Simulation summary

SbBiO4 (Cmcm, No. 63) by LDA -> hole mass (harmonic mean over directions) 1.132 m_e
antiperovskite Na3OCl, (111)-plane biaxial strain: +2% by PBEsol+D3(BJ) -> hole mass (harmonic mean over directions) 1.586 m_e, energy relative to the unstrained cell 3.005 meV/atom, mean in-plane stress, positive in tension 1.420 GPa
Li2ZrF6 (P-31m), -1% biaxial strain in the (0001) plane by LDA (remark: doubtful) -> hole mass (harmonic mean over directions) 3.889 m_e
ordered Sn0.5Si0.5O2 (Cmmm, No. 65), pressurized to 3 GPa by PBEsol -> hole mass (harmonic mean over directions) 1.356 m_e
YLuTa2O8 (C2, No. 5), (001)-plane biaxial strain: -1.2% by r2SCAN -> hole mass (harmonic mean over directions) 1.836 m_e, energy relative to the unstrained cell 3.281 meV/atom, mean in-plane stress, positive in tension -3.293 GPa
Ta3VO10 (Pm), +3.6% biaxial strain in the (001) plane, other dimensions held by vdW-DF-cx (remark: doubtful) -> hole mass (harmonic mean over directions) 2.963 m_e
Li8S3O (Pm-3m, No. 221), +2.25% equibiaxial strain in (001), other strain components zero by PBEsol+D3(BJ) (remark: doubtful) -> hole mass (harmonic mean over directions) 0.747 m_e
Pb2SSe (P4/nmm) by TASK -> hole mass (harmonic mean over directions) 0.171 m_e
Ba3Ti2SnO9 (P4/mmm, No. 123), (100)-plane biaxial strain: +0.8% by PBE (remark: doubtful) -> hole mass (harmonic mean over directions) 1.396 m_e
CdZn2Te3 (C2221), +2.25% biaxial strain in the (100) plane by PBE -> hole mass (harmonic mean over directions) 0.151 m_e, energy relative to the unstrained cell 4.676 meV/atom, mean in-plane stress, positive in tension 1.087 GPa
ordered Sr0.5Ca0.5TiO3 (Cmcm, No. 63) by PW91 (remark: doubtful) -> hole mass (harmonic mean over directions) 1.660 m_e
fluorite titanium dioxide (Fm-3m, No. 225) by rSCAN -> hole mass (harmonic mean over directions) 0.572 m_e [measured: TiO2 (anatase, I41/amd): hole mass 0.8 m_e]
ordered InGa0.5Al0.5O3 (Cm, No. 8), +2% equibiaxial strain in (001), other strain components zero by PBEsol -> hole mass (harmonic mean over directions) 3.207 m_e, energy relative to the unstrained cell 8.724 meV/atom, mean in-plane stress, positive in tension 6.080 GPa
ScGa2PO7 (Cm) by LDA (remark: doubtful) -> hole mass (harmonic mean over directions) 5.046 m_e
ordered Ga0.5Al0.5As (Cm, No. 8), -1.6% [100] uniaxial strain by TPSS -> hole mass (harmonic mean over directions) 0.183 m_e
CsYHgSe3 (Cmcm, No. 63), (001)-plane biaxial strain: +1% by r2SCAN -> hole mass (harmonic mean over directions) 0.499 m_e, energy relative to the unstrained cell 1.000 meV/atom, mean in-plane stress, positive in tension 0.544 GPa
Pb2HfTiO6 (Fm-3m), +2% biaxial strain in the (001) plane, other dimensions held by mBJ -> hole mass (harmonic mean over directions) 0.567 m_e
Sc2O2Se (I4/mmm), at 15 GPa by PBE -> hole mass (harmonic mean over directions) 0.460 m_e
Ag2SeBr6 (Fm-3m, No. 225) by SCAN -> hole mass (harmonic mean over directions) 1.064 m_e
Zn2SnGeO6 (R3), +1.5% biaxial strain in the (0001) plane by r2SCAN -> hole mass (harmonic mean over directions) 2.826 m_e, energy relative to the unstrained cell 6.017 meV/atom, mean in-plane stress, positive in tension 6.081 GPa
KYTi2O6 (P4/mmm, No. 123) by LDA -> hole mass (harmonic mean over directions) 1.378 m_e
ordered AlTe0.5Se0.25S0.25 (P3m1, No. 156), +2% [1-100] uniaxial strain, lateral dimensions fixed by PBE+D3(BJ) -> hole mass (harmonic mean over directions) 0.383 m_e, energy relative to the unstrained cell 2.575 meV/atom, uniaxial stress, positive in tension 1.596 GPa
LaLi2AlO4 (C2/m), at 10 GPa by PBE -> hole mass (harmonic mean over directions) 1.266 m_e
B5P3AsSb (R3m, No. 160) by r2SCAN (remark: doubtful: the gap is so narrow that the bands may be inverted) -> hole mass (harmonic mean over directions) 0.293 m_e
LuGa3O6 (R3, No. 146) by r2SCAN -> hole mass (harmonic mean over directions) 2.620 m_e
LuInGa2O6 (Cm, No. 8) by PBE (remark: doubtful) -> hole mass (harmonic mean over directions) 2.364 m_e
rhombohedral KNbO3 (R3m), +1.6% biaxial strain in the (0001) plane by PBE (remark: doubtful) -> hole mass (harmonic mean over directions) 1.760 m_e
ordered Zr0.25Ti0.75O2 (Immm, No. 71) by LAK -> hole mass (harmonic mean over directions) 2.169 m_e
ordered KTa0.5Nb0.5O3 (P4/mmm, No. 123) by PBE (remark: doubtful) -> hole mass (harmonic mean over directions) 1.509 m_e
NaCdHBr2 (Pmmm) by WC -> hole mass (harmonic mean over directions) 0.784 m_e
rhombohedral perovskite lanthanum aluminate, (0001)-plane biaxial strain: +0.8% by PBE (remark: doubtful) -> hole mass (harmonic mean over directions) 1.112 m_e
GeSi2N4 (Pm), -3% uniaxial strain along [001] by GFN1-xTB (tight binding) -> hole mass (harmonic mean over directions) 2.059 m_e, energy relative to the unstrained cell 6.167 meV/atom, uniaxial stress, positive in tension -5.441 GPa